InMg2NaSe4 (I-42m); PBEsol+SOC (remark: doubtful: it includes the strain energy of another functional's geometry); formation energy per atom: -0.97 eV/atom
ordered Sn0.5Ge0.5Te2 (P-42c); HSE (remark: doubtful: it includes the strain energy of another functional's geometry); formation energy per atom: -0.07 eV/atom
AgHfSc4 (P4/mmm); HSE (remark: doubtful: it includes the strain energy of another functional's geometry); formation energy per atom: -0.04 eV/atom
ScCdSbTe (R3m); RPA@r²SCAN; formation energy per atom: -0.54 eV/atom
Cr8Mo (I4/mmm); WC (remark: doubtful: it includes the strain energy of another functional's geometry); formation energy per atom: 0.06 eV/atom
ordered SbScSe1.5S0.5Te (Cm); rVV10; formation energy per atom: -0.92 eV/atom
Cd2Hg2SeS2Te (Pm); N12; formation energy per atom: -0.30 eV/atom
LiKTe (P4/nmm); GGA-PBEsol; formation energy per atom: -1.07 eV/atom
Cu2HfSc3 (P4/mmm); r²SCAN; formation energy per atom: -0.17 eV/atom
MgLiCsTe2 (C2/m); r²SCAN; formation energy per atom: -1.25 eV/atom
InAuGe2O6 (R3); DFT-LDA (remark: doubtful: it includes the strain energy of another functional's geometry); formation energy per atom: -1.38 eV/atom
Sr4ZnS5 (I4/mmm); WC; formation energy per atom: -1.92 eV/atom
Ni2Ta (Immm); r²SCAN-L; formation energy per atom: -0.32 eV/atom
V2NbC2 (R-3m); r²SCAN; formation energy per atom: -0.62 eV/atom
MgCa4Te5 (R-3m); GGA-PBEsol; formation energy per atom: -1.49 eV/atom
InCaCsBr2Cl4 (C2); PET-OMat-S (machine-learned potential); formation energy per atom: -1.86 eV/atom
SnBr2I2 (C2/c); PBEsol+D3(BJ); formation energy per atom: -0.86 eV/atom
PtRhMo2 (Pmmm); BEEF-vdW; formation energy per atom: -0.21 eV/atom
Al2GaInN3Sb (Pm); HSE; formation energy per atom: -0.36 eV/atom
Co3MnSe4 (P-43m); HSE (remark: doubtful); formation energy per atom: -0.68 eV/atom
LiTeF6 (Fm-3m); r²SCAN-L; formation energy per atom: -2.21 eV/atom
Al2CuLiSe4 (I-4); GGA-PBEsol; formation energy per atom: -0.82 eV/atom
WNb4CN4 (P-6m2); r²SCAN-L; formation energy per atom: -0.92 eV/atom
SnMoNb6 (Pm-3); optB88-vdW; formation energy per atom: -0.08 eV/atom